{"formula": "pristine (101̄0) face of GaN", "case": "ordered monolayer of the phosphonic acid C2H7O3P (R-PO(OH)2 → RPO3H* + H*, R = ethyl, H* on a surface anion), packing density 4.06 molecules/nm², 2 per supercell", "xc": "rev-vdW-DF2", "remark": "not checked against measurements; protons moved, so the layer isn't quite the equation's product", "SAM formation energy per molecule vs the unfunctionalized surface and gas-phase precursor (negative if exothermic) [eV]": -4.41, "energy change per unit area on reaction of the gas with the uncoated surface (negative if energy is released) [eV/nm²]": -17.9}
{"formula": "pristine (101̄0) face of AlN", "case": "ordered monolayer of the carboxylic acid C13H23F3O2 (R-COOH → RCOO* + H*, R = 12,12,12-trifluorododecyl, H* on a surface anion), packing density 2.59 molecules/nm², 2 per supercell", "xc": "r2SCAN+rVV10 on rev-vdW-DF2 geometries", "remark": "not checked against measurements", "SAM formation energy per molecule vs the unfunctionalized surface and gas-phase precursor (negative if exothermic) [eV]": -5.71}
{"formula": "pristine (110) face of RuAl", "case": "ordered monolayer of the phosphonic acid C11H25O3P (R-PO(OH)2 → RPO3H* + ½ H2, R = undecyl), packing density 3.99 molecules/nm², 1 per supercell", "xc": "optB88-vdW on rev-vdW-DF2 geometries", "remark": "not checked against measurements; r2SCAN+rVV10's magnetism here may be an artefact", "SAM formation energy per molecule vs the unfunctionalized surface and gas-phase precursor (negative if exothermic) [eV]": -3.25}
{"formula": "bare wurtzite ZnO(10-10)", "case": "ordered monolayer of the alcohol C18H38O (R-OH → RO* + H*, R = octadecyl, H* on a surface anion), 2.98 molecules per nm², 1 per cell", "xc": "BEEF-vdW on rev-vdW-DF2 geometries", "remark": "not checked against measurements", "SAM formation energy per molecule vs the unfunctionalized surface and gas-phase precursor (negative if exothermic) [eV]": -2.20}
{"formula": "bare rutile SnO2(110)", "case": "ordered monolayer of the phosphonic acid C12H27O3P (R-PO(OH)2 → RPO3H* + H*, R = dodecyl, H* on a surface anion), 2.33 molecules per nm², 1 per cell", "xc": "r2SCAN+rVV10 on rev-vdW-DF2 geometries", "remark": "not checked against measurements; sensitive to the slab's thickness; protons moved, so the layer isn't quite the equation's product", "SAM formation energy per molecule vs the unfunctionalized surface and gas-phase precursor (negative if exothermic) [eV]": -5.13}
{"formula": "unpassivated (110) face of rutile-structured TiO₂", "case": "ordered monolayer of the thiol C12H10S (R-SH → RS* + H*, R = biphenyl-4-yl, H* on a surface anion), packing density 3.49 molecules/nm², 2 per supercell", "xc": "r2SCAN+rVV10 on rev-vdW-DF2 geometries", "remark": "not checked against measurements; sensitive to the slab's thickness", "SAM formation energy per molecule vs the unfunctionalized surface and gas-phase precursor (negative if exothermic) [eV]": -1.44}